Calculated properties

Ag₂SiSTe₂ (Cmc2₁) | HSE | calculated direct band gap: 1.651 eV
BiSbSeTe2 (P2/m) | HSE12 | calculated direct band gap: 0.640 eV
Sr₄GeTe₅ (I4/mmm) | GGA-PBEsol | calculated direct band gap: 1.184 eV
ordered AgBSe₀.₅Te₁.₅ (C2), biaxial ε_∥ = +3%, (001) plane | GGA-PBEsol | calculated direct band gap: 0.899 eV